Simulation summary

initially bare Al(110), then modified (added F: 8.9 per nm²), recoil ejection of AlF from the surface, kick along the outward normal to the group AlF as a whole with ligands that it shared with its neighbours, which has 7 Al-Al and 1 F-Al bonds to the surface and whose Al lies 4.31 Å below the highest atom, 0.90 nm² cell at 0 K, one trajectory after a recoil of 6.032 eV
functional: r2SCAN molecular dynamics
force pulling the AlF back (at 206.67 fs): 0.27 eV/Å
force pulling the AlF back (at 321.09 fs): -0.01 eV/Å
force pulling the AlF back (at 422.43 fs): -0.28 eV/Å
force pulling the AlF back (at 474.73 fs): -0.22 eV/Å
force pulling the AlF back (at 517.23 fs): -0.08 eV/Å
force pulling the AlF back (at 559.73 fs): -0.42 eV/Å